compound, symmetry, case, theory, remark, result
zinc-blende GaAs, F-43m, "interstitial N, charge +1, Cs symmetry, local vibrational mode: the 3rd highest of 3", RPBE at r2SCAN's lattice, the structure may be metastable in r2SCAN; may lie within the host's longitudinal optical band, "harmonic vibrational frequency (64-site supercell, single k-point) 312 cm-1"
β-silicon carbide, -, "Y_Si center, zero net charge, N↑ − N↓ = 1", HSE06 (partly with r2SCAN force constants) + T-matrix and Boltzmann transport, "the same calculation in r2SCAN missed its lab check; leaves out scattering by the defect's spin or reorientation; may not be converged in the phonon mesh; rough, as it's largely extrapolated to long waves; from a small supercell, whose images affect the defect strongly", lattice thermal conductivity at 300 K for a defect concentration of 1 × 10²¹ cm⁻³ 59.7 W/(m K)
"wurtzite ZnO(10-10), hydroxylated with 3.0 nm⁻² terminal OH, 3.0 nm⁻² bridging OH and 3.0 nm⁻² H2O", -, "reaction O-H* + MgCp2 → O-Mg(C5H5)* + CpH (first ligand exchange), 1.34 nm² slab cell", r2SCAN+rVV10, not checked against measurements, "overall reaction energy at the best site found, separated reactants to separated products -1.30 eV"
O-deficient site (V_O) with added N close to the a-HfO2/a-In2O3 interface, -, 2.0 angstroms inside the HfO2 (amorphous) from interface 1, HSE, one site in one model; a lower state of another sort isn't counted; a lower structure may be missing; the passivant doesn't stay bonded at the defect; includes a wider rearrangement of the stack; not checked against measurements, "defect passivation energy, N2 molecule reference, mid-gap Fermi level of amorphous In2O3 (negative = energy released) 0.03 eV; energy of reaction for passivation from NH3 with 3/2 H2 given off, Fermi energy at midgap of amorphous In2O3 (negative = exothermic) 1.14 eV"
Pd_i in a-SiN:H ([H] = 20 at.%), -, "charge state +2, averaged over the lowest-energy site in each cell", r²SCAN, this method missed its lab check; the glass is a bond-switching model; the guest binds to a flaw of the glass in some cells, shortest interatomic distance from Pd 1.88 Å
"Cl-precovered (9.6 nm⁻²), Al-terminated θ-CuAl2(001) with adsorbed AlH(CH3)2", -, simulation cell of 1.46 nm² in the surface plane, rev-vdW-DF2, "this method missed its lab check on clean surfaces; the surface itself rearranges; the layer rearranges into a higher form than its reference, and a lower one may exist; the layer has a lower arrangement that the search missed; may include a further rebuilding of the surface; it binds differently on the clean surface", change in adsorption energy relative to the clean surface (positive = weaker binding) 0.33 eV
hexagonal ruthenium metal, "P6_3/mmc, #194", "solute element Co at the (0001)-oriented free surface, close-packed type A step with a fourfold microfacet, unreconstructed (01-19) vicinal slab, step types alternating between A and B, terraces of mean width 10.5 Å, 8.1 Å of step length per Co atom, taking Co substituted for a topmost-layer Ru at mid-terrace as the energy zero", LDA on rescaled PBEsol geometries, not checked against measurements, "site energy E_site of an impurity substituting for a host Ru atom in the step-edge row -0.26 eV; substitutional site energy at a surface-layer Ru position at the step bottom 0.11 eV; site energy of the solute adsorbed at the step, with a bulk reservoir for the extra ruthenium atom -0.03 eV; terrace adatom site energy E_site (bulk reference for the extra host Ru atom) 1.09 eV"
isolated P atom on a single WS2 layer, -, -, GGA-PBEsol, not checked against measurements, "E_ad, free-atom reference (negative for exothermic adsorption) -0.834 eV"